gaseous HfCl3(OH)⁻, doublet, anion of: trichloro(hydroxo)hafnium by ωB97X-D3(BJ) → E_ZPE 0.410 eV, ω_min (harmonic) 50 1/cm, highest harmonic vibrational frequency 3969 1/cm
gaseous Zn(acac)2⁺, doublet, cation of: bis(acetylacetonato)zinc by ωB97X-D3(BJ) → E_ZPE 6.131 eV